We ran DFT (PBEsol) on Ba4Cu3O6Se (Im-3m) and found that its density of electronic states g(E) within roughly 0.4 eV on either side of the Fermi level is 0.166 states/eV per atom. We ran HISS on the (1 1 0) face of Ag₅Zr (P4/mmm, no. 123) (thickness t = 8.3 Å) (remark: doubtful: it includes the strain energy of another functional's geometry) and found that its surface energy is 1.09 J/m². We ran PBEsol+DMFT on TaCr2 (I41/amd) and found that its maximum PM-phase persistent d-shell moment is 0.209 μ_B, its max. d-shell μ_inst is 1.967 μ_B and its m*/m_band is 1.218. When Al₄Ni₅Sc (P4/mmm, no. 123) is calculated with DFT-LDA, the density of electronic states g(E) within roughly 0.4 eV on either side of the Fermi level is 0.504 states/eV per atom. When the (0 0 1) face of NbCaO₃ (Pnma, no. 62) (thickness t = 8.2 Å) is calculated with DFT (r2SCAN), the density of electronic states g(E) within roughly 0.2 eV on either side of the Fermi level is 0.356 states/eV per atom. When a two-dimensional crystal of CrPO₅ is calculated with DFT (r2SCAN), the valence band maximum below the vacuum level is 7.65 eV. We ran DFT (r2SCAN) on Pt₂NbW (C2/m, no. 12) and found that its cell volume per atom is 15.7 Å^3/atom. We ran DFT (r2SCAN) on the (1 0 0) face of TiSiO₄ (P-42₁m, no. 113) (thickness t = 4.4 Å) and found that its surface energy is 0.85 J/m². We ran hybrid DFT (HSE06) on a neutral vacant carbon site (next to 2 Si and 2 Ti) in TiSiC₂ (P-4m2, no. 115) (32-site supercell) and found that its calculated E_gap (HOMO-LUMO) is 0.000 eV and its maximum spin magnetic moment on a single atom is 0.000 μ_B. We ran r2SCAN+SOC on the (10-10) face of MoTa₅ (P-3m1, no. 164) (thickness t = 12.0 Å) and found that its work function is 3.84 eV. We ran hybrid DFT (HSE06) on tellurium on the selenium site in ZnMg₃Se₄ (P-43m, no. 215) (doped with 12.5% tellurium) and found that its a is 5.954 Å, its average distance from the impurity site to the 4 nearest atoms is 2.693 Å and its atomic volume change ΔΩ/Ω0 is 3.196 %. We ran DFT-LDA on Pd₄Mo₄V₃Ti (I4mm, no. 107) and found that its density of electronic states g(E) within roughly 0.4 eV on either side of the Fermi level is 0.856 states/eV per atom. When a neutral Pt vacancy (site 5 of 5) in Pt12GaSn3 (P4/mmm) (32-atom cell) is calculated with DFT (r2SCAN), the density of electronic states g(E) within roughly 0.4 eV on either side of the Fermi level is 0.376 states/eV per atom. When Sn₃InAg (C2/m, no. 12) is calculated with DFT-LDA, the density of electronic states g(E) within roughly 0.2 eV on either side of the Fermi level is 0.456 states/eV per atom. When the (1 0 0) face of Co₂Ge (Pnma, no. 62) (thickness t = 7.4 Å) is calculated with HISS, the magnetic moment per atom is 1.18 Bohr magnetons per atom. We ran hybrid DFT (HSE06) on the (0 1 0) face of CrSnAgSe₃ (Cmcm, no. 63) (thickness t = 7.2 Å) and found that its maximum spin magnetic moment on a single atom is 3.074 μ_B.